| Compound | System | Method | Remark | Result |
|---|---|---|---|---|
| HF-induced splitting of Ti(OH)F2-OTi(OH)3 (TiO2 model cluster) at its Ti–O bond under aqueous conditions | 3 further explicit waters, etchant at 1 mol/L, a path on which the metal first binds the new group | r²SCAN-D4/SMD//B3LYP-D4 | this method missed its lab check; rough, as its top isn't a saddle; the metal has fewer neighbors than in many solids, so may react far more easily than its film; the metal may hold too few waters; ωB97M-V's barriers on metals are below measured ones; forms with a further bridge, which can be much lower, were left out | Gibbs energy barrier at 25 °C (largest rise from the reactants or any minimum reached first) 73.9 kJ/mol; log10 of the Eyring rate per bond in s⁻¹ (25 °C, 1 mol/L of etchant) -0.2 |
| the aqueous cleavage of the Si-B bond of Si(OH)3-BH3⁻ (a cluster model of boron-doped silicon) by F⁻ | 3 further explicit waters, etchant at 1 mol/L, a second alternative to the lowest path found, dissociative path | DLPNO-CCSD(T)/CBS//B3LYP-D4 plus ωB97M-V/SMD solvation | this method missed its lab check; continuum solvation is poor at so high a charge | Gibbs energy barrier at 25 °C (largest rise from the reactants or any minimum reached first) 157.8 kJ/mol |
| Si nitride Si-N bond cleavage by OH⁻ (Si(NH2)3-NH2 cluster, aqueous phase) | 2 further explicit waters, etchant at 1 mol/L, associative path | r²SCAN-D4/SMD//B3LYP-D4 | this method missed its lab check; ωB97M-V's Si-N barriers are far below those from measured etch rates | Gibbs energy barrier at 25 °C (largest rise from the reactants or any minimum reached first) 68.4 kJ/mol; log10 of the Eyring rate per bond in s⁻¹ (25 °C, 1 mol/L of etchant) 0.8 |
| reaction of HF2⁻ with SiF3-CF3 in water that breaks the Si-C bond (cluster model of an as-made or post-plasma low-k film) | 3 further explicit waters, etchant at 1 mol/L, an alternative to the lowest path found, associative path | LC-ωPBE-D3(BJ)/SMD//B3LYP-D4 | this method missed its lab check; rough, as a constrained structure stands in for a saddle | Gibbs energy barrier at 25 °C (largest rise from the reactants or any minimum reached first) 129.0 kJ/mol |
| Si–Ge oxidation by H2O2(aq) in SiGe modeled as the SiH2(GeH3)-GeH3 cluster | 4 further explicit waters, etchant at 1 mol/L, one-step oxidation | PBE0-D3(BJ)/SMD//B3LYP-D4 | this method missed its lab check; ωB97M-V's barriers for Ge and SiGe are far above those from measured etch rates | Gibbs energy barrier at 25 °C (largest rise from the reactants or any minimum reached first) 112.8 kJ/mol; log10 of the Eyring rate per bond in s⁻¹ (25 °C, 1 mol/L of etchant) -7.0 |
| F⁻-induced scission of the Hf–O bond of Hf(OSiH3)2(OH)-OSiH3 (a model cluster for Hf silicate) in water | 3 further explicit waters, etchant at 1 mol/L, a path on which the metal first binds the new group | PBE0-D3(BJ)/SMD//B3LYP-D4 | this method missed its lab check; the metal has fewer neighbors than in many solids, so may react far more easily than its film; the metal may hold too few waters; ωB97M-V's barriers on metals are below measured ones; forms with a further bridge, which can be much lower, were left out | Gibbs energy barrier at 25 °C (largest rise from the reactants or any minimum reached first) 58.4 kJ/mol; log10 of the Eyring rate per bond in s⁻¹ (25 °C, 1 mol/L of etchant) 2.6 |
| aqueous scission of the germanium–oxygen bond in Ge(OGeH3)(OH)2-OGeH3 (a molecular model for GeO2) by HF in the presence of H3O⁺ | 3 further explicit waters, etchant at 1 mol/L, its parts already together, an alternative to the lowest path found, associative path | r²SCAN-D4/SMD//B3LYP-D4 | this method missed its lab check | Gibbs energy barrier at 25 °C (largest rise from the reactants or any minimum reached first) 25.7 kJ/mol |
| cleavage of Si(SiH3)F2-H at the Si-H bond by HF2⁻ in the presence of NH4⁺ in aqueous solution, as a model of silicon | 3 further explicit waters, etchant at 1 mol/L, its parts already together, associative path | ωB97M-V/SMD//B3LYP-D4 | this method missed its lab check | Gibbs energy barrier at 25 °C (largest rise from the reactants or any minimum reached first) 37.6 kJ/mol; log10 of the Eyring rate per bond in s⁻¹ (25 °C, 1 mol/L of preassociated etchant) 6.2 |